Computed values

[HSEsol] Sb2SSeTe, sheet: ionization potential (IP) = 5.4 eV
[HSE] Cs2MgBr4 (I4/mmm), (100) surface, 13.4 Å film: ionization potential (IP) = 6.2 eV